Calculated properties

## Ag, (111) surface, 21.5 Å thick film
PBE results
surface energy: 0.72 J/m²
experiment: Ag (Fm-3m): mean surface energy = 1.12 J/m² (polycrystal)

## B2 NiAl [Pm-3m], (110) surface, 16.2 Å film
EAM (force field) results
surface energy: 1.89 J/m²

## WIrO4 [Cmmm], (100) surface, 13.1 Å film
PET-OMat-S (machine-learned potential) results
surface energy: 1.56 J/m²

## AlGa<sub>2</sub>In<sub>2</sub>As<sub>5</sub> [#160], (11-20) surface, 4.2 Å thick film
PET-OMAD-S (machine-learned potential) results
surface energy: 0.51 J/m²

## Ga<sub>3</sub>PAs<sub>2</sub> [#44], (010) surface, 6.0 Å thick film
LDA results
remark: doubtful: it includes the strain energy of another functional's geometry
surface energy: 0.86 J/m²

## Co<sub>2</sub>NbScSb<sub>2</sub> [#160], (11-20) surface, 4.2 Å thick film
LDA results
surface energy: 1.94 J/m²

## Heusler AlRu<sub>2</sub>Nb, (110) surface, 8.7 Å thick film
r2SCAN results
surface energy: 2.79 J/m²

## NaAuPb [Fmmm], (110) surface, 9.8 Å film
PBEsol results
surface energy: 0.49 J/m²